Simulation summary

HSE06 on r2SCAN geometries predicts that a Zn atom (bonded to 4 O at 1.93 to 2.09 Å) in amorphous oxide of Ga and Zn in the atomic ratio 1:5 (undefected host, quenched structure no. 7) (remark: such values missed their lab check; a learned potential made the glass) has a quadrupole coupling C_Q of ⁶⁷Zn of -18.7 MHz.

LAK on r2SCAN geometries predicts that a Zn atom (bonded to 4 O; 3.26 Å from the defect) at interstitial H (charge -1; as H on metal; nearest metals Zn at 1.6 Å, In at 1.9 Å, Zn at 2.2 Å, Zn at 3.1 Å and In at 3.2 Å) in amorphous In-Zn oxide (In:Zn = 1:5) (remark: such values missed their lab check; a learned potential made the glass; usually not the lowest form at this charge; includes a lasting rearrangement of the glass) has a quadrupole coupling C_Q of ⁶⁷Zn of -20.1 MHz.